crystal  symmetry  case  method  result  measured
AlIn₂GaAs₄  P4̄2m, #111  -0.8% [001] uniaxial strain  SevenNet-l3i5 (machine-learned potential)  lowest zone-center optical phonon frequency (negative if imaginary) 52.00 cm^-1  -
Na₂CaOF₂  P4/mmm, #123  +0.5% isotropic strain within the (001) plane  PBEsol  lowest zone-center optical phonon frequency (negative if imaginary) 107.0 cm^-1; direction-averaged optical dielectric constant 2.303; static refractive index n(0) averaged over directions 1.518; optical birefringence (extraordinary minus ordinary) 0.054  -
Cd₃Zn₂S₃Se₂  Cm, #8  -  PET-MAD-S 1.6 (machine-learned potential)  lowest zone-center optical phonon frequency (negative if imaginary) 38.61 cm^-1  -
Al4AsSb3  R3m  +3% biaxial strain in the (0001) plane  PET-OMat-S+D3(BJ) (machine-learned potential)  lowest zone-center optical phonon frequency (negative if imaginary) 40.96 cm^-1  -
InAl₂P₃  Pmm2, #25  -2.4% isotropic strain within the (010) plane  PBE  lowest zone-center optical phonon frequency (negative if imaginary) 57.97 cm^-1  -
C  -  two-dimensional (2D) nanosheet, ΔL/L0 = +2% along the in-plane direction orthogonal to a shortest lattice vector, other dimensions clamped  PBEsol  lowest zone-center optical phonon frequency (negative if imaginary) 875.7 cm^-1  -
ScSbSe₂Te  R3m, #160  -  LDA  lowest zone-center optical phonon frequency (negative if imaginary) 54.32 cm^-1  -
PbRuP₂  R3m, #160  -  PET-OMat-S (machine-learned potential)  lowest zone-center optical phonon frequency (negative if imaginary) 41.46 cm^-1  -
Fe₁₄CoNi  Cmmm, #65  -  MACE-MPA-0 (machine-learned potential)  lowest zone-center optical phonon frequency (negative if imaginary) 111.0 cm^-1  -
NaCuSe  P4/nmm, #129  +1.2% [110] uniaxial strain  PET-MAD-S 1.6 (machine-learned potential)  lowest zone-center optical phonon frequency (negative if imaginary) 61.78 cm^-1  -
double perovskite Cs₂NaInCl₆  -  -0.8% isotropic strain within the (001) plane  PBEsol  lowest zone-center optical phonon frequency (negative if imaginary) 16.41 cm^-1; direction-averaged optical dielectric constant 2.992; static refractive index n(0) averaged over directions 1.730; optical birefringence (extraordinary minus ordinary) 0.001  -
MgZnF4  I41/a  -  PET-OMat-S (machine-learned potential)  lowest zone-center optical phonon frequency (negative if imaginary) -106.2 cm^-1  -
anatase (TiO₂)  -  +3% isotropic strain within the (001) plane  GFN1-xTB (tight binding)  lowest zone-center optical phonon frequency (negative if imaginary) -152.8 cm^-1  -
RuPtO4  Cmmm  -  SevenNet-0 (machine-learned potential)  lowest zone-center optical phonon frequency (negative if imaginary) 110.2 cm^-1  -
CsCl-type MgLa  -  -2% isotropic strain within the (001) plane  PBE  lowest zone-center optical phonon frequency (negative if imaginary) 198.3 cm^-1  -
NiSi2  Fm-3m  -2.25% uniaxial strain along [110], other dimensions held  MACE-MPA-0 (machine-learned potential)  lowest zone-center optical phonon frequency (negative if imaginary) 272.1 cm^-1  -
half-Heusler TiCoSb  -  -1.2% [110] uniaxial strain  PBEsol  lowest zone-center optical phonon frequency (negative if imaginary) 237.2 cm^-1; direction-averaged optical dielectric constant 19.78; static refractive index n(0) averaged over directions 4.447  -
InAlNSb  P3m1, #156  -  PBEsol  lowest zone-center optical phonon frequency (negative if imaginary) 60.57 cm^-1  -
Hg₂Zn₄Se₃Te₃  P3m1, #156  [112̄0]–[0001] shear strain: +6.75%  SevenNet-l3i5 (machine-learned potential)  lowest zone-center optical phonon frequency (negative if imaginary) 16.83 cm^-1  -
Ga₂TeSe  -  two-dimensional (2D) nanosheet, under an in-plane biaxial strain of +2%  MACE-MPA-0 (machine-learned potential)  lowest zone-center optical phonon frequency (negative if imaginary) 47.16 cm^-1  -
In₆Al₂P₇As  P3m1, #156  -  PET-OMAD-S (machine-learned potential)  lowest zone-center optical phonon frequency (negative if imaginary) 27.42 cm^-1  -
TaNb₂P₃  Immm, #71  -  MACE-MPA-0 (machine-learned potential)  lowest zone-center optical phonon frequency (negative if imaginary) -81.75 cm^-1  -
GaAl₆Sb₇  R3m, #160  -  MACE-MPA-0+D3(BJ) (machine-learned potential)  lowest zone-center optical phonon frequency (negative if imaginary) 27.43 cm^-1  -
ZrTa₂  I4/mmm, #139  +1.5% [001] uniaxial strain  PET-MAD-S 1.6 (machine-learned potential)  lowest zone-center optical phonon frequency (negative if imaginary) 123.7 cm^-1  -
hexagonal close-packed Al  -  -1% isotropic strain within the (0001) plane  r2SCAN  lowest zone-center optical phonon frequency (negative if imaginary) 158.7 cm^-1  -
GaAlBi₂  P4̄m2, #115  -2% [001] uniaxial strain  PET-OMat-S+D3(BJ) (machine-learned potential)  lowest zone-center optical phonon frequency (negative if imaginary) 31.80 cm^-1  -
hexagonal close-packed Os  -  +2% isotropic strain within the (112̄0) plane  LDA  lowest zone-center optical phonon frequency (negative if imaginary) 156.0 cm^-1  -
NbH  I4/mmm  -0.75% biaxial strain in the (001) plane  PBEsol  lowest zone-center optical phonon frequency (negative if imaginary) 341.5 cm^-1  -
Sr₂GaTaO₆  I4/m, #87  -2% [001] uniaxial strain  PBEsol  lowest zone-center optical phonon frequency (negative if imaginary) -68.15 cm^-1; direction-averaged optical dielectric constant 4.548; static refractive index n(0) averaged over directions 2.132; optical birefringence (extraordinary minus ordinary) 0.008  -
AgAl  P-6m2  +0.8% uniaxial strain along [0001]  SevenNet-0 (machine-learned potential)  lowest zone-center optical phonon frequency (negative if imaginary) 107.7 cm^-1  -
MgCdTe₂  R3m, #160  -1% isotropic strain within the (0001) plane  PBEsol  lowest zone-center optical phonon frequency (negative if imaginary) 30.55 cm^-1  -
CaZrO3  P3m1  -  LDA  lowest zone-center optical phonon frequency (negative if imaginary) 172.9 cm^-1; direction-averaged optical dielectric constant 4.671; static refractive index n(0) averaged over directions 2.161; optical birefringence (extraordinary minus ordinary) -0.067  CaZrO3 (orthorhombic perovskite, Pnma): refractive index 2.05 (at 589 nm, least principal value)